Simulation summary

## HZO (HfZrO4) (Pc), complex of a vacancy on the O sublattice and a Ta atom occupying a Hf lattice site, polar orthorhombic phase, Hf and Zr in alternate (001) planes, charge -2, spin 1/2, on the O site with 1 Hf and 2 Zr at a mean 2.11 Å, about C1 symmetry, nucleus: Ta with 5 O at 2.04 to 2.38 Å and 1 Zr at 2.83 Å, part of the defect and with the most spin
hybrid DFT (HSE06) results
remark: transition-metal guests' couplings missed their lab check; the orbital term is left out, and may be large; the isotropic part lacks core polarization; in a test radical the isotropic part was over 25% off the all-electron value
tantalum-181 axial hyperfine constant (A∥ − a)/2: 43.3 MHz